r2SCAN + Boltzmann transport with a constant mean free path predicts that monoclinic Bi5Cu4S10 in No. 12 (r²SCAN geometry, b < c < a setting) (remark: this method missed its lab check; a component's sign depends on the scattering that is assumed; so anisotropic that a polycrystal's value can lie far from the mean) has an ordinary Hall coefficient R0 in the weak-field limit at 295 K, averaged over directions (negative for electron-like carriers) of 15.3 ×10⁻¹⁰ m³/C.
HSE06 + Boltzmann transport with a constant mean free path predicts that CaIn2 in P63/mmc (r2SCAN structure) (remark: the same calculation in r2SCAN missed its lab check; the mean Hall coefficient's sign depends on the scattering that is assumed; so anisotropic that a polycrystal's value can lie far from the mean) has an ordinary RH (B ∥ a, B → 0, 295 K) of -0.916 ×10⁻¹⁰ m³/C, a low-field ordinary Hall coefficient RH at 295 K for B ∥ c of -13.3 ×10⁻¹⁰ m³/C and an ordinary Hall coefficient R0 in the weak-field limit at 295 K, averaged over directions (negative for electron-like carriers) of -5.04 ×10⁻¹⁰ m³/C.
r2SCAN with spin–orbit coupling + Boltzmann transport with a constant relaxation time gives cubic Cd3Y in No. 225 (r2SCAN-optimized geometry) (remark: the same calculation in r2SCAN missed its lab check on Hall coefficients for a constant mean free path) a weak-field ordinary Hall coefficient at 295 K of -4.06 ×10⁻¹⁰ m³/C.
LAK + Boltzmann transport with a constant mean free path predicts that rhombohedral Be17Ti2 in No. 166 (r2SCAN-optimized geometry) (remark: the same calculation in r2SCAN missed its lab check) has an ordinary RH (B ∥ a, B → 0, 295 K) of 3.75 ×10⁻¹⁰ m³/C, a low-field ordinary Hall coefficient RH at 295 K for B ∥ c of 1.94 ×10⁻¹⁰ m³/C and an ordinary Hall coefficient R0 in the weak-field limit at 295 K, averaged over directions (negative for electron-like carriers) of 3.15 ×10⁻¹⁰ m³/C.
PBEsol + Boltzmann transport with electron-phonon scattering predicts that cubic LiNi2Si in No. 225 (remark: the same calculation in r2SCAN missed its lab check on Hall coefficients for a constant mean free path) has a weak-field ordinary Hall coefficient at 295 K of 0.708 ×10⁻¹⁰ m³/C and a lattice-scattering-limited Hall mobility at 295 K of 12 cm2/V·s.
r2SCAN + Boltzmann transport with a constant relaxation time gives BaPtSi3 in I4mm (r2SCAN structure) (remark: this method missed its lab check on Hall coefficients for a constant mean free path) an ordinary RH (B ∥ a, B → 0, 295 K) of 2.09 ×10⁻¹⁰ m³/C, a low-field ordinary Hall coefficient RH at 295 K for B ∥ c of 4.94 ×10⁻¹⁰ m³/C and an ordinary Hall coefficient R0 in the weak-field limit at 295 K, averaged over directions (negative for electron-like carriers) of 3.04 ×10⁻¹⁰ m³/C.
PBEsol + Boltzmann transport with a constant relaxation time predicts that orthorhombic AsCoHf in No. 62 (crystal structure from r2SCAN, cell edges b, a, c in order of increasing length) (remark: the same calculation in r2SCAN missed its lab check on Hall coefficients for a constant mean free path; its Fermi surface is small, so slight doping could change this greatly) has an ordinary RH (B ∥ a, B → 0, 295 K) of -245 ×10⁻¹⁰ m³/C, a low-field ordinary Hall constant at 295 K for a field applied along the b direction (positive if hole-like) of -16.3 ×10⁻¹⁰ m³/C, a low-field ordinary Hall coefficient RH at 295 K for B ∥ c of 162 ×10⁻¹⁰ m³/C and an ordinary Hall coefficient R0 in the weak-field limit at 295 K, averaged over directions (negative for electron-like carriers) of -33.0 ×10⁻¹⁰ m³/C.
PBEsol + Boltzmann transport with a constant mean free path gives hexagonal Laves phase Be2Re (r2SCAN-optimized geometry) (remark: the same calculation in r2SCAN missed its lab check) an ordinary RH (B ∥ a, B → 0, 295 K) of 0.368 ×10⁻¹⁰ m³/C, a low-field ordinary Hall coefficient RH at 295 K for B ∥ c of -2.82 ×10⁻¹⁰ m³/C and an ordinary Hall coefficient R0 in the weak-field limit at 295 K, averaged over directions (negative for electron-like carriers) of -0.693 ×10⁻¹⁰ m³/C.
r2SCAN with spin–orbit coupling + Boltzmann transport with a constant relaxation time predicts that rhombohedral Au6Ga3Sr2 in No. 167 (r2SCAN-optimized geometry) (remark: the same calculation in r2SCAN missed its lab check on Hall coefficients for a constant mean free path) has an ordinary RH (B ∥ a, B → 0, 295 K) of -13.9 ×10⁻¹⁰ m³/C, a low-field ordinary Hall coefficient RH at 295 K for B ∥ c of -3.42 ×10⁻¹⁰ m³/C and an ordinary Hall coefficient R0 in the weak-field limit at 295 K, averaged over directions (negative for electron-like carriers) of -10.4 ×10⁻¹⁰ m³/C.
r2SCAN + Boltzmann transport with a constant relaxation time predicts that rocksalt zirconium nitride (r2SCAN-optimized geometry) (remark: this method missed its lab check on Hall coefficients for a constant mean free path) has a weak-field ordinary Hall coefficient at 295 K of -1.26 ×10⁻¹⁰ m³/C.
HSE06 + Boltzmann transport with a constant relaxation time predicts that LaMg3 in Fm-3m (r2SCAN structure) (remark: the same calculation in r2SCAN missed its lab check on Hall coefficients for a constant mean free path) has a weak-field ordinary Hall coefficient at 295 K of -2.87 ×10⁻¹⁰ m³/C.
HSE06 + Boltzmann transport with a constant relaxation time predicts that GaTa4Se8 in F-43m (r2SCAN structure) (remark: the same calculation in r2SCAN missed its lab check on Hall coefficients for a constant mean free path) has a weak-field ordinary Hall coefficient at 295 K of -20.1 ×10⁻¹⁰ m³/C.